DFT results

Calculations on interstitial H (charge 0; as H on metal; nearest metals Zn at 1.7 Å, Zn at 2.8 Å, Ga at 2.9 Å, In at 3.2 Å and In at 3.3 Å) in amorphous In-Ga-Zn oxide (In:Ga:Zn = 2:1:2) with LAK on r²SCAN geometries (remark: not checked against measurements; a learned potential made the glass; the structure isn't a minimum in HSE06; this form is never the stable one in HSE06) yield a standard deviation σ of the entire In, Ga and H hyperfine pattern in ESR of 18.3 mT, an rms width of the whole ESR spectrum from In, Ga and H hyperfine coupling with the dominant nucleus omitted of 5.6 mT and a fractional spin participation ratio in a supercell of approximately 160 atoms of 0.035.
With DFT (r2SCAN), we obtain for Mo substituting for Si at the coincidence interface of tetragonal MoSi2(110) with Si-terminated 3C-SiC(111) (one antisite atom per 0.71 nm², matched at 4:9 surface cells, rotated by 0.1°, SiC strained by -2% and -2.3%) (remark: not checked against measurements; an idealized interface, with no sites tried inside the SiC; includes a transfer of charge that parted faces wouldn't have) a free-surface segregation energy from a substitutional site in bulk MoSi2 (negative if bound) (antisite atom on the SiC fracture surface) of -1.36 eV.